Computed values

hexagonal Zr6CoAl2 (#189) by DFT-r2SCAN → B_0 110 GPa
orthorhombic YRu2RhB2 (#65) by DFT-r2SCAN → average imaginary part of the interband relative permittivity (800–2500 nm) 33
trigonal EuZn2As2 (#164) by DFT-r2SCAN → Eu 5d PDOS per atom integrated over occupied states 1.7, Eu 4f PDOS per atom integrated over occupied states 6.9, normalized first moment of the occupied Eu 4f projected density of states about E_F -0.39 eV, Zn 3d PDOS per atom integrated over occupied states 10, normalized first moment of the occupied Zn 3d projected density of states about E_F -8.16 eV, As 4s PDOS per atom integrated over occupied states 1.6
tetragonal MgNiAs (#129) by DFT-r2SCAN → average volume per atom 15.4 Å³ per atom
trigonal Zn2AlSb(OH)12 (#147) by r²SCAN+rVV10 → mean Bader charge on zinc atoms 1.40 e, mean Bader charge on aluminum atoms 2.59 e, mean Bader charge on antimony atoms 3.14 e, mean Bader charge on oxygen atoms -1.34 e, mean Bader charge on hydrogen atoms 0.62 e
Ag2PoS3 (Cc) by DFT-r2SCAN → mean Bader charge on silver atoms 0.46 e, mean Bader charge on polonium atoms 1.37 e, mean Bader charge on sulfur atoms -0.76 e
tetragonal SrCaMo2O8 (#119) by DFT-r2SCAN → shortest Mo–O distance 1.76 angstrom, shortest Ca–O distance 2.43 angstrom, shortest Sr–O distance 2.46 angstrom
rhombohedral PbSnTe2 (#166) by r²SCAN+rVV10 → C11 83.4 GPa, C12 18.5 GPa, C13 34.4 GPa, C33 68.4 GPa, C44 47.9 GPa, C14 21.9 GPa
tetragonal CdMnAl4Se8 (#81) by r²SCAN+rVV10 → CBM effective mass 0.42 m_0
monoclinic Ca3NpHf2N6 (#12) by DFT-r2SCAN → N 2p PDOS per atom integrated over occupied states 4.3, normalized first moment of the occupied N 2p projected density of states about E_F -3.40 eV
trigonal CsBaAcCl6 (#163) by r²SCAN+rVV10 → shortest Ac–Cl distance 2.89 angstrom, shortest Ba–Cl distance 3.06 angstrom, shortest Cs–Cl distance 3.44 angstrom
triclinic C13H16N4O3 (#2) by r²SCAN+rVV10 → effective electron mass in the b direction 2.2 m_0, CB effective mass m_e* at 4° from the a* direction 25 m_0